Calculated properties

PBE run on calcite-type AlBO3 (space group R-3c), Sn substituting for Al, 1 in 8 finished: total spin moment per cell = 0.998 μB, maximum site-projected spin moment = 0.430 μB
SevenNet-l3i5 (machine-learned potential) run on Ge4 Si1 Sn1 (space group P3m1), point defect Cu_i^{0}, vs. pure elements, 54 atoms/cell finished: defect formation enthalpy ΔH_f = 1.23 eV
PBE run on C1 Cd1 Se1 Zr1 (space group P3m1), (11-20) facet, 4.0 Å thin film finished: average nearest-neighbor distance = 2.151 angstrom, slab thickness between the outermost nuclei = 2.214 angstrom, minimum nearest-neighbour distance = 1.919 angstrom
rev-vdW-DF2 run on Si4 Ta1 Ti1 (space group Amm2), point defect H_i^{0}, vs. pure elements, 30 atoms/cell (remark: doubtful: it includes the strain energy of another functional's geometry) finished: defect formation enthalpy ΔH_f = 1.43 eV